First-principles data

| compound | system | theory | remark | result |
|---|---|---|---|---|
| reaction Mo(C6H6)* + O* → Mo(cyclo[CCHCHCHCHCH])* + OH* on Mo(111) | - | rev-vdW-DF2 | this method puts whole depositions too far uphill | reaction energy (each species adsorbed separately) 0.46 eV |
| reaction Ru(acac)2(CO)2* → Ru(CH3C(O)CC(CH3)O)(acac)(CO)2* + H* on Ru/Si-terminated CsCl-type RuSi(110) | acac: acetylacetonate | rev-vdW-DF2 | this method puts whole depositions too far uphill | reaction energy (each species adsorbed separately) -0.72 eV |
| TiN(111), with a full layer of O in the places of the next N, and H on one O in three, carrying the product of Mo(CO)6 → Mo(CO)5* + CO | reaction Mo(CO)5* + H2 → MoH(CO)5* + H* (with that H on an atom that held the fragment), surface cell area 0.93 nm² | RPBE//r2SCAN+rVV10 | not checked against measurements; other bonds change too; the precursor's own reaction is doubtful | reaction energy (from the separated reactants to the adsorbed products) 0.31 eV |
| a-SiO$_{2}$ (4.1 OH/nm²) | reaction O-H* + MoCl5 → O-MoCl4* + HCl at a full inhibitor layer of trimethoxy(phenyl)silane (bound by SiPh(OMe)3 + H* → SiC8H11O2* + CH4O; 2.1 per nm²), surface cell area 1.45 nm² | HSE06-D3(BJ)//r2SCAN+rVV10 | not checked against measurements; one patch of a glass that a learned potential made; the slab has a lower form | reaction energy (from the separated reactants to the separated products) 0.29 eV |
| amorphous HfO$_{2}$ with 6.7×10¹⁴ F atoms/cm² | etch step *HfF4 + *O + HF(g) + H2O(g) → *HfF4-F + *O-H + H2O(g) (HF splitting its H-F bond over HfF4 and O, with H2O as the proton's relay), initial bond lengths at one Hf site: Hf–O 1.96, 2.03, 2.03 Å, Hf–F 2.16, 2.18, 2.25, 2.43 Å, cell area 1.19 nm² | rev-vdW-DF2//r2SCAN+rVV10 | not checked against measurements; one patch of a glass that a learned potential made; one site of one small amorphous model; other bonds change too; the product isn't quite the equation's; the surface is metastable, as it has a lower form | reaction energy (from the separated reactants to the separated products) -1.20 eV; reaction energy (from the separated reactants to the adsorbed products, before desorption) -1.78 eV; desorption energy of the gaseous product 0.58 eV |
| a-MoO$_{3}$ surface (4.1 OH nm⁻²) representing the native oxide of molybdenum | reaction O-H* + HfCl4 → O-HfCl3* + HCl, surface cell area 1.46 nm² | HSE06-D3(BJ)//r2SCAN+rVV10 | not checked against measurements; one patch of a glass that a learned potential made | reaction energy (from the separated reactants to the adsorbed products) -0.64 eV; reaction energy (from the separated reactants to the separated products) -0.09 eV; desorption energy of the gaseous product 0.55 eV |
| elementary step CH$_{3}$CHCH$_{2}$* + * → CH$_{3}$CHCH* + H* on Ru(0001) | - | optB88-vdW//rev-vdW-DF2 | not checked against measurements | reaction energy (each species adsorbed separately) -0.31 eV |
| reaction W((CH3)3CN)2(N(CH3)2)2* → W((CH3)3CN)(N(CH3)2)2* + (CH3)3CN* on Si-terminated tetragonal WSi2(112) | - | optB88-vdW//rev-vdW-DF2 | this method puts whole depositions too far uphill | reaction energy (each species adsorbed separately) -1.37 eV |
| a-InGaZnO$_{4}$ with 6.9 OH/nm² | reaction O-H* + Si2Cl6 → O-Si(SiCl3)Cl2* + HCl (first ligand exchange; SiCl3 = trichlorosilyl), 1.16 nm² supercell | HSE06-D3(BJ)//r2SCAN+rVV10 | not checked against measurements; one patch of a glass that a learned potential made | reaction energy (from the separated reactants to the separated products) -1.02 eV; reaction energy (from the separated reactants to the separated products, at the best site found) -1.19 eV; reaction energy (from the separated reactants to the adsorbed products, before desorption) -1.45 eV; desorption energy of the gaseous product 0.44 eV |
| pristine W(110) | reaction HfCp(NMe2)3 → Hf(NMe2)3* + C5H5* (HfCp(NMe2)3 = (cyclopentadienyl)tris(dimethylamido)hafnium), surface cell area 1.13 nm² | r2SCAN+rVV10 | not checked against measurements | reaction energy (from the separated reactants to the adsorbed products) -3.77 eV |
| amorphous SiCN:H dielectric whose H atomic fraction is 21% (represented by Si$_{46}$N$_{32}$C$_{26}$H$_{28}$) | reaction Si-H + NH3 → Si-NH2 + H2 of one molecule with one Si-H bond, local environment of one 1.49 Å bond selected for an energetically low transition state: target Si linked to 1 H and 3 N, outgoing H to 1 Si | PBE0-D3(BJ) on r2SCAN+rVV10 geometries | the same calculation in r2SCAN+rVV10 missed its lab check on reaction energies; the glass is a bond-switching model; this glass's gap and easiest reactions may be those of defects | reaction energy (from the free gas and the empty glass, with the by-product removed to the gas, negative if favourable) -0.80 eV |
| Au(111) with 3.4 Cl per nm² on its terrace | etch step *AuCl + *Cl → AuCl2(g) (the Au is an adatom, and takes Cl from the terrace), 1.16 nm² cell | rev-vdW-DF2//r2SCAN+rVV10 | not checked against measurements; its electronic state is in doubt; the open-shell product is less sure | reaction energy (to the separated products) 1.79 eV; desorption energy of the gaseous product 2.39 eV; desorption energy of the gaseous product (from its lowest adsorbed form found) 2.47 eV |
| elementary step CH$_{3}$* + * → CH$_{2}$* + H* on Rh(111) | - | rev-vdW-DF2 | not checked against measurements | reaction energy (each species adsorbed separately) -0.18 eV |
| surface reaction AlH(CH3)2(ads) + RuCl2(CO)3(ads) → AlH(CH3)2Cl(ads) + RuCl(CO)3(ads) on Al-terminated RuAl(100) | - | rev-vdW-DF2 | this method puts whole depositions too far uphill | reaction energy (each species adsorbed separately) -0.78 eV |
| a-Al$_{2}$O$_{3}$ (7.2 OH/nm²) | reaction O-H* + Ru(tmm)(CO)3 → O-Ru(CO)3(tmm·H)* (Ru(tmm)(CO)3 = tricarbonyl(trimethylenemethane)ruthenium) at a full inhibitor layer of acetylacetone (enol) (bound by Hacac + OH* → C5H7O2* + H2O; 3.6 per nm²), less one molecule per cell,, surface cell area 1.11 nm² | ωB97M-V//r2SCAN+rVV10 | not checked against measurements; one patch of a glass that a learned potential made; the slab has a lower form | reaction energy (from the separated reactants to the adsorbed products) 0.15 eV |
| the reaction SiH2CH3* → SiHCH3* + H* on Co/Si-terminated CoSi2(110) | - | optB88-vdW//rev-vdW-DF2 | not checked against measurements | reaction energy (each species adsorbed separately) 0.12 eV |